Simulation summary

Compound	Case	Method	Remark	Sphere-projected s population difference for the same atom (defective minus defect-free)
amorphous InGaZnO4 of low density (5.24 g/cm³)	In atom (with a share of the trapped electrons; neighbours O at 2.08, 2.30, 2.40 and 2.42 Å; nearest metal Zn at 2.78 Å; 4.0 Å from the defect) at interstitial H (charge -1; as a hydroxyl; nearest metals Ga at 2.4 Å, Zn at 2.5 Å, Ga at 2.6 Å, Zn at 2.6 Å and Zn at 3.0 Å)	r2SCAN	a learned potential made the glass; metals trap two of the electrons, and in HSE06 such forms are almost never as stable as charge +1; includes a lasting rearrangement of the glass	0.19